formula  symmetry  system  theory  result
RhAgF6  R-3  Bi(Ag) defect, sublattice concentration 1/4  MS-B86bl  electronic density of states near the Fermi level (within about 0.4 eV) 0.418 states/eV per atom; spin polarisation of the electronic states near the Fermi level -60.05 %; total spin moment per cell 6.002 μB; maximum local spin moment 0.702 μB
InGa2AsSb2  P3m1  Sn(Sb) defect (next to 1 Ga and 3 In), sublattice concentration 1/8  GGA-PBEsol  electronic density of states near the Fermi level (within about 0.4 eV) 0.121 states/eV per atom
NiAg8In5  Pm  neutral V(In) defect (site 5 of 5), cell size N_atoms = 28  r²SCAN  electronic density of states near the Fermi level (within about 0.4 eV) 0.349 states/eV per atom
Hf2TaS4Se2  P-3m1  -  HSE12s  electronic density of states near the Fermi level (within about 0.4 eV) 0.253 states/eV per atom
Nb5Ru  C2/m  Ta(Nb) defect (site 1 of 3), sublattice concentration 1/20  r²SCAN  electronic density of states near the Fermi level (within about 0.4 eV) 0.808 states/eV per atom
alpha-Sr2VO4  -  Sb(V) defect, sublattice concentration 1/5  GGA-PBEsol  electronic density of states near the Fermi level (within about 0.4 eV) 0.245 states/eV per atom; spin polarisation of the electronic states near the Fermi level 77.17 %; total spin moment per cell 4.674 μB; maximum local spin moment 0.888 μB
V2MoB6  P6/mmm  Ti substituting for V, 1 in 6  GGA-PBEsol  electronic density of states near the Fermi level (within about 0.4 eV) 0.404 states/eV per atom
Ba2Pt4Ga3Sb  C222  -  r²SCAN+rVV10  electronic density of states near the Fermi level (within about 0.4 eV) 0.390 states/eV per atom
GdCoSi3  I4mm  Bi(Si) defect (5-fold site), sublattice concentration 1/15  HSE06  electronic density of states near the Fermi level (within about 0.4 eV) 0.266 states/eV per atom; spin polarisation of the electronic states near the Fermi level 5.12 %; total spin moment per cell 34.92 μB; maximum local spin moment 7.079 μB
B2 rhodium aluminide  Pm-3m  Nb(Al) defect, sublattice concentration 1/16  r²SCAN+D3(BJ)-ATM  electronic density of states near the Fermi level (within about 0.4 eV) 0.437 states/eV per atom
Co5RuGe2Si  Amm2  -  r²SCAN+rVV10  electronic density of states near the Fermi level (within about 0.4 eV) 0.739 states/eV per atom; spin polarisation of the electronic states near the Fermi level -62.34 %; maximum local spin moment 1.576 μB; ΔE_mix vs. P-62m Ru6Ge2Si and P-62m Co6Ge2Si -15.88 meV per atom
Ni10SiGe  P-1  -  GGA-PBEsol  electronic density of states near the Fermi level (within about 0.4 eV) 1.343 states/eV per atom; spin polarisation of the electronic states near the Fermi level -7.24 %; maximum local spin moment 0.101 μB; ΔE_mix vs. C2/m Ni5Si and C2/m Ni5Ge 1.059 meV per atom